Calculations on the second structure of the Σ13(510) grain boundary in Cu with r2SCAN (VASP, on a learned potential's structure, cutoff ev: 450, mesh ang: 45) yield a GB energy of 1.064 J m⁻².